DFT results

Ba21Bi8Br18 in Fm-3m by DFT-r2SCAN -> energy of formation -1.96 eV per atom